crystal & case & theory & remark & log10 of the rate per molecule in s⁻¹ under 100 Pa of the co-reactant (200 °C) & log10 of the rate per molecule in s⁻¹ under 100 Pa of the co-reactant (300 °C) & log10 of the rate per molecule in s⁻¹ under 100 Pa of the co-reactant (400 °C) \\
\hline
the gas-phase reaction TeBr2 + H2O → TeBr(OH) + HBr & - & transition-state theory on r²SCAN-D4//PBE0-D3(BJ) & not checked against measurements; the saddle lies below the separated products; the barrier from the reactants' complex may be much higher & -3.5 & -2.5 & -1.7 \\
gas-phase reaction SiMe3(OEt) + H2O → SiMe2(OH)(OEt) + CH4 & - & transition-state theory on ωB97M-V//PBE0-D3(BJ) & not checked against measurements; the barrier from the reactants' complex may be much higher & -17.9 & -14.4 & -12.0 \\
gas-phase reaction Co(iPr-amd)2 + NH3 → Co(NH2)(iPr-amd) + HiPr-amd & iPr-amd: N,N'-diisopropylacetamidinato & transition-state theory on ωB97M-V//PBE0-D3(BJ) & not checked against measurements; the saddle lies below the separated products; the reactants first form a complex; the barrier from the reactants' complex may be much higher & -1.2 & 0.9 & 2.0 \\
gas-phase reaction WOF4 + H2 → W(O)HF3 + HF & - & transition-state theory on ωB97M-V//PBE0-D3(BJ) & not checked against measurements & -13.9 & -10.7 & -8.5 \\